Simulation summary

Calculations on Mo3B4 (space group Immm) with r2SCAN meta-GGA yield an energy of formation of -0.43 eV per atom.
Calculations on the (11-20) surface of RbLaS2 (space group R-3m) (4.3 Å film) with HSE06 hybrid DFT yield a calculated smallest direct gap of 3.785 eV.
Calculations on the Sc_W defect in hexagonal tungsten disilicide (1 in 9) with HSE06 hybrid DFT yield a calculated gap between filled and empty levels of 0.000 eV.
With r2SCAN meta-GGA, we obtain for MoW4Nb (space group No. 35) a volume of 16.1 Å³ per atom.
With r2SCAN+D4, we obtain for In4Cu2Ag (space group No. 42) a density of states within about 0.4 eV of the Fermi level of 0.364 states/eV per atom.
With PBEsol+DMFT, we obtain for nickel chloride (space group No. 14) a largest lasting moment of a d shell in the paramagnet of 1.832 μB and a largest instantaneous moment of a d shell of 1.876 μB.
With DFT (PBEsol), we obtain for the neutral V_Ti defect in SnTiScN (space group No. 186) (32-atom cell) a density of states within about 0.4 eV of the Fermi level of 0.419 states/eV per atom.
With PET-MAD-S 1.6 (machine-learned potential), we obtain for Ga8ZnRu3Sc3 (space group No. 160) (middle pair) (remark: doubtful: the cell, or its vacuum, may be too small for this result) an interaction energy of the pair (negative for attraction) of 0.256 eV.